First-principles data

1. monoclinic MoTe₂, +3.38% shear strain between [001] and [010]: r2SCAN+D3(BJ) ⟨d_NN⟩ 2.728 Å, shortest Te–X distance (X in the first shell) 2.692 Å, maximum first-shell Te–neighbour separation r_max 2.821 Å
2. rhombohedral Bi₂Te₃, +2.4% uniaxial strain along [0001], other dimensions held: HSE06+D3 ⟨d_NN⟩ 3.089 Å, shortest Te–X distance (X in the first shell) 3.048 Å, maximum first-shell Te–neighbour separation r_max 3.252 Å
3. InGaCl6 (space group C2), on the lattice of InAlCl6: HSE06+D3 ⟨d_NN⟩ 2.390 Å, mean bond length between the Ga site and its 6 nearest neighbours 2.372 Å
4. NbMnNi₂ (space group No. 139), on the lattice of MoMnNi2: r2SCAN ⟨d_NN⟩ 2.559 Å, mean bond length between the Nb site and its 12 nearest neighbours 2.583 Å
5. Ba₃HfMn₂O₉ (space group No. 164), +1.5% shear strain between [0001] and [11-20]: r2SCAN ⟨d_NN⟩ 2.107 Å, shortest Ba–X distance (X in the first shell) 2.738 Å, maximum first-shell Ba–neighbour separation r_max 2.903 Å
6. C8H12N4 (space group P-1), +2.4% uniaxial strain along [001], other dimensions held: HSE06+D3 ⟨d_NN⟩ 1.143 Å, shortest C–X distance (X in the first shell) 1.089 Å, maximum first-shell C–neighbour separation r_max 1.529 Å
7. Pd₃Au₂Ga₂ (space group No. 12), -3% uniaxial strain along [001], other dimensions held: r2SCAN ⟨d_NN⟩ 2.591 Å, shortest Pd–X distance (X in the first shell) 2.494 Å, maximum first-shell Pd–neighbour separation r_max 2.945 Å
8. Ta₃NbMo₂ (space group No. 139), +1% biaxial strain in the (001) plane, other dimensions held: r2SCAN ⟨d_NN⟩ 2.818 Å, shortest Nb–X distance (X in the first shell) 2.837 Å, maximum first-shell Nb–neighbour separation r_max 2.845 Å
9. Hf₂ZrMoN₂ (space group No. 38), on the lattice of Hf2TiMoN2: r2SCAN ⟨d_NN⟩ 2.088 Å, mean bond length between the Zr site and its 3 nearest neighbours 2.148 Å
10. Cu₂Ni₃Sn₂ (space group No. 8), +1.5% shear strain between [100] and [010]: r2SCAN ⟨d_NN⟩ 2.455 Å, shortest Ni–X distance (X in the first shell) 2.402 Å, maximum first-shell Ni–neighbour separation r_max 2.655 Å
11. V₄MoSi₃C₈ (space group No. 156), on the lattice of Ta4MoSi3C8: PBEsol ⟨d_NN⟩ 1.982 Å, mean bond length between the V site and its 4 nearest neighbours 2.013 Å
12. Ta₂P₃ (space group No. 12), on the lattice of W2P3: r2SCAN ⟨d_NN⟩ 2.392 Å, mean bond length between the Ta site and its 6 nearest neighbours 2.481 Å